amorphous Ga-Zn mixed oxide with a molar Ga-to-Zn ratio of 1:2, O atom (of a hydroxyl; neighbours Ga at 1.84 Å (which has 4 O), Ga at 1.88 Å (4 O); H at 0.996 Å; 1.0 Å from the defect) at interstitial H (charge -1; as a hydroxyl; nearest metals Ga at 2.4 Å, Ga at 2.5 Å, Zn at 2.8 Å, Ga at 2.8 Å and Zn at 3.3 Å) | HSE06 on r2SCAN geometries (remark: such values missed their lab check; a learned potential made the glass; it may ionize in a larger cell; metals trap two of the electrons, and in HSE06 such forms are almost never as stable as charge +1; includes a lasting rearrangement of the glass) | quadrupole coupling C_Q of ¹⁷O: 7.21 MHz | field-gradient asymmetry η: 0.49
non-crystalline In–Ga–Zn oxide with [In]:[Ga]:[Zn] = 3:1:1, O atom (bonded to 2 In and 1 Ga; 3.96 Å from the defect) at an O vacancy holding one H (charge -1; as H on metal; the missing O was bonded to 3 In and 1 Zn; nearest metals In at 2.0 Å, Zn at 2.2 Å, In at 2.3 Å, In at 2.3 Å and Ga at 3.0 Å) | HSE06 on r2SCAN geometries (remark: such values missed their lab check; a learned potential made the glass; it may ionize in a larger cell; metals trap two of the electrons, and in HSE06 such forms are almost never as stable as charge +1; includes a lasting rearrangement of the glass) | quadrupole coupling C_Q of ¹⁷O: 4.89 MHz
amorphous Ga-Zn mixed oxide with a molar Ga-to-Zn ratio of 1:1, O atom (bonded to 1 Ga and 2 Zn; to 2 Ga and 1 Zn without the defect; 2.79 Å from the defect) at interstitial H (charge -1; as H on metal; nearest metals Ga at 1.6 Å, Ga at 2.5 Å, Zn at 2.7 Å, Ga at 2.8 Å and Zn at 3.0 Å) | r2SCAN (remark: such values missed their lab check; a learned potential made the glass; usually not the lowest form at this charge; includes a lasting rearrangement of the glass) | quadrupole coupling C_Q of ¹⁷O: -5.11 MHz | field-gradient asymmetry η: 0.50
non-crystalline In–Ga–Zn oxide with [In]:[Ga]:[Zn] = 2:1:3, O atom (bonded to 1 In and 3 Zn; 3.20 Å from the defect) at an O vacancy holding two H (charge 0; as two H on metals; the missing O was bonded to 4 In; nearest metals In at 2.2 Å, In at 2.3 Å, In at 2.4 Å, In at 2.8 Å and Zn at 3.0 Å) | HSE06 on r2SCAN geometries (remark: such values missed their lab check; a learned potential made the glass) | quadrupole coupling C_Q of ¹⁷O: 1.36 MHz
amorphous In-Ga mixed oxide with a molar In-to-Ga ratio of 1:2, O atom (bonded to 3 In at 2.10 to 2.16 Å), quenched structure 5, no defects | r2SCAN with semicore states (remark: such values missed their lab check; a learned potential made the glass) | quadrupole coupling C_Q of ¹⁷O: 5.24 MHz
amorphous In-Ga-Zn oxide (In:Ga:Zn = 5:1:6), O atom (bonded to 2 In and 2 Zn; 2.96 Å from the defect) at an O vacancy holding two H (charge 0; as two H on metals; the missing O was bonded to 1 In and 2 Zn; nearest metals Zn at 1.9 Å, In at 2.1 Å, Zn at 2.1 Å, Zn at 2.8 Å and Zn at 3.0 Å) | HSE06 on r2SCAN geometries (remark: such values missed their lab check; a learned potential made the glass; includes a lasting rearrangement of the glass) | quadrupole coupling C_Q of ¹⁷O: 4.39 MHz
non-crystalline In–Ga–Zn oxide with [In]:[Ga]:[Zn] = 2:3:1, O atom (bonded to 1 In and 2 Ga; 2.73 Å from the defect) (the higher in coupling of 2 such) at an O vacancy holding two H (charge +2; as one H on metal and a hydroxyl; the missing O was bonded to 1 In, 2 Ga and 1 Zn; nearest metals Ga at 1.8 Å, Ga at 2.3 Å, In at 2.4 Å, Zn at 2.8 Å and Ga at 3.4 Å) | LAK on r2SCAN geometries (remark: such values missed their lab check; a learned potential made the glass) | quadrupole coupling C_Q of ¹⁷O: 3.87 MHz
amorphous In-Zn mixed oxide with a molar In-to-Zn ratio of 2:1, O atom (bonded to 2 In and 2 Zn; 3.20 Å from the defect) at an O vacancy holding two H (charge 0; as two H on metals; the missing O was bonded to 4 In; nearest metals In at 2.1 Å, In at 2.3 Å, In at 2.4 Å, In at 2.8 Å and Zn at 3.7 Å) | r2SCAN (remark: such values missed their lab check; a learned potential made the glass) | quadrupole coupling C_Q of ¹⁷O: -1.93 MHz | field-gradient asymmetry η: 0.87